Computed values

| compound | space group | method | result |
|---|---|---|---|
| ZnTeO3 | Pnma | DFT-r2SCAN | electron effective mass along a 0.98 m₀; electron effective mass m_e* along the b direction 1.1 m₀; effective electron mass in the c direction 1.2 m₀ |
| Sr3Sm2PuN6 | C2/m | DFT-r2SCAN | effective mass of electrons 5.50 m₀ |